Computed values

ZrPd2Ga (P63/mmc) by MACE-MPA-0 (machine-learned potential) (remark: without LO-TO splitting) -> ω_max(Γ) 205 cm-1
HfSe (P-6m2, #187) by PET-OMat-S (machine-learned potential) (remark: without LO-TO splitting) -> ω_max(Γ) 211 cm-1
Be3ZnTe4 (P-43m, #215) by HSE06 (remark: without LO-TO splitting) -> ω_max(Γ) 502 cm-1
Ti4MoCo3 (P4/mmm, #123) by EAM (force field) (remark: without LO-TO splitting) -> ω_max(Γ) 268 cm-1